Computed values

compound & space group & system & theory & remark & smallest-magnitude principal value of the ¹¹⁵In hyperfine tensor [MHz] & intermediate-magnitude principal value of the ¹¹⁵In hyperfine tensor [MHz] & ¹¹⁵In hyperfine A-tensor eigenvalue with the largest absolute value [MHz] \\
\hline
InGaZnO$_{4}$ & P2/m & Fe$_\text{Ga}$ center, Ga and Zn ordered in rows, charge 0, spin 5/2, about Cs symmetry, nucleus: In with 6 O at 2.15 to 2.21 Å, 3.62 Å from the atom with the most spin, mean of 2 alike & HSE06 & the isotropic part lacks core polarization & 1.64 & 1.80 & 3.72 \\
bixbyite In2O3 & Ia-3 & vacancy of In, charge +1, spin 1, on the In site with 6 O at a mean 2.19 Å, about C1 symmetry, nucleus: In with 6 O at 2.07 to 2.29 Å, 2.29 Å from the atom with the most spin & HSE06 & a lower, rearranged state exists; the state is in doubt; the isotropic part lacks core polarization & -35.5 & -35.9 & -37.4 \\